First-principles data

NbRu5Al4 (P4/mmm)
functional: DFT (r2SCAN)
DOS within ~0.2 eV of E<sub>F</sub>: 0.571 states/eV per atom

Cu<sub>3</sub>Ru<sub>2</sub>Mo<sub>3</sub> (Amm2)
functional: DFT (r2SCAN)
DOS within ~0.2 eV of E<sub>F</sub>: 0.786 states/eV per atom

CdCaSrBa<sub>2</sub> (P4/mmm)
functional: r2SCAN+SOC
DOS within ~0.2 eV of E<sub>F</sub>: 1.488 states/eV per atom

SnGdN (P4/nmm), at 2 GPa
functional: hybrid DFT (HSE06)
DOS within ~0.2 eV of E<sub>F</sub>: 0.368 states/eV per atom
spin polarization P close to the Fermi level: 34.80 %
maximum spin magnetic moment on a single atom: 6.923 μ_B